Computed values

| Formula | Case | Theory | Remark | Result |
|---|---|---|---|---|
| B-doped SiGe (F-43m, 8.7×10²⁰ cm⁻³, 3.7% of Ge sites substituted) | ordered alloy, periodic array of neutral dopants, at the undoped r2SCAN lattice, no spin-orbit coupling | TASK on r2SCAN geometries | not checked against measurements | conduction band energy at the L point with respect to the CBM in the pristine host 0.541 eV; change with doping in the height of the L valley above the conduction band edge -0.022 eV |
| SiGe (F-43m) with Bi on 0.926% of the Ge sites (2.2×10²⁰ cm⁻³) | ordered alloy, periodic array of neutral dopants, at the undoped r2SCAN lattice, no spin-orbit coupling | DFT-r2SCAN | not checked against measurements | conduction band energy at the L point with respect to the CBM in the pristine host 0.421 eV; change with doping in the height of the L valley above the conduction band edge 0.019 eV |
| SiGe (F-43m) with In on 6.25% of the Ge sites (1.5×10²¹ cm⁻³) | ordered alloy, periodic array of neutral dopants, at the undoped r2SCAN lattice, no spin-orbit coupling | HSE06 on r2SCAN geometries | not checked against measurements | conduction band energy at the L point with respect to the CBM in the pristine host 0.426 eV |
| SiGe (F-43m) with Ga on 6.25% of the Si sites (1.5×10²¹ cm⁻³) | ordered alloy, periodic array of neutral dopants, at the undoped r2SCAN lattice, no spin-orbit coupling | TASK on r2SCAN geometries | not checked against measurements | conduction band energy at the L point with respect to the CBM in the pristine host 0.541 eV; change with doping in the height of the L valley above the conduction band edge 0.016 eV |
| P-doped SiGe (F-43m, 3.7×10²⁰ cm⁻³, 1.56% of Ge sites substituted) | ordered alloy, periodic array of neutral dopants, at the undoped r2SCAN lattice, no spin-orbit coupling | LAK on r2SCAN geometries | not checked against measurements | conduction band energy at the L point with respect to the CBM in the pristine host 0.451 eV |
| SiGe (F-43m) with Tl on 6.25% of the Ge sites (1.5×10²¹ cm⁻³) | ordered alloy, periodic array of neutral dopants, at the undoped r2SCAN lattice, no spin-orbit coupling | LAK on r2SCAN geometries | not checked against measurements | conduction band energy at the L point with respect to the CBM in the pristine host 0.450 eV; change with doping in the height of the L valley above the conduction band edge 0.034 eV |
| Ga-doped SiGe (F-43m, 8.7×10²⁰ cm⁻³, 3.7% of Si sites substituted) | ordered alloy, periodic array of neutral dopants, at the undoped r2SCAN lattice, no spin-orbit coupling | DFT-r2SCAN | not checked against measurements | conduction band energy at the L point with respect to the CBM in the pristine host 0.421 eV; change with doping in the height of the L valley above the conduction band edge 0.000 eV |
| Zn-doped GaAs (F-43m, 8.1×10²⁰ cm⁻³, 3.7% of Ga sites substituted) | periodic array of neutral dopants, at the undoped r2SCAN lattice, no spin-orbit coupling | LAK on r2SCAN geometries | not checked against measurements | conduction band energy at the L point with respect to the CBM in the pristine host 0.272 eV; change with doping in the height of the L valley above the conduction band edge 0.008 eV |
| F-43m GaAs with [Zn_Ga] = 1.4×10²¹ cm⁻³ (6.25% of Ga sites) | periodic array of neutral dopants, at the undoped r2SCAN lattice, no spin-orbit coupling | HSE06 on r2SCAN geometries | not checked against measurements | conduction band energy at the L point with respect to the CBM in the pristine host 0.414 eV; change with doping in the height of the L valley above the conduction band edge -0.007 eV |
| Pb-doped SiGe (F-43m, 7.3×10²⁰ cm⁻³, 3.12% of Ge sites substituted) | ordered alloy, periodic array of neutral dopants, at the undoped r2SCAN lattice, no spin-orbit coupling | HSE06 on r2SCAN geometries | not checked against measurements | conduction band energy at the L point with respect to the CBM in the pristine host 0.427 eV; change with doping in the height of the L valley above the conduction band edge 0.010 eV |
| Cd-doped GaAs (F-43m, 3.4×10²⁰ cm⁻³, 1.56% of Ga sites substituted) | periodic array of neutral dopants, at the undoped r2SCAN lattice, no spin-orbit coupling | DFT-r2SCAN | not checked against measurements | conduction band energy at the L point with respect to the CBM in the pristine host 0.410 eV; change with doping in the height of the L valley above the conduction band edge 0.000 eV |